{"formula": "V_O defect in the interface region of a-HfO2 on a-In3GaZn2O8", "case": "site with 1 Ga, 1 Hf and 1 Zn neighbors in amorphous In3GaZn2O8, 0.5 Å away from interface 1", "xc": "TASK", "remark": "one site in one model; a metastable level in HSE06; the glass itself may hold the carrier; a lower structure may be missing; the same calculation in HSE06 missed its lab check", "(+2/+1) charge transition level above the VBM of amorphous In3GaZn2O8 [eV]": 1.62}
{"formula": "H_i near the a-Al2O3/a-In3GaZn2O8 interface", "case": "on the a-Al2O3 side, 0.2 Å from interface 2, bonds: 1 O at charge +1, 1 Ga at charge -1", "xc": "TASK", "remark": "one site in one model; one charge is only metastable; the same calculation in HSE06 missed its lab check", "(+1/-1) charge transition level above the VBM of amorphous In3GaZn2O8 [eV]": 2.87}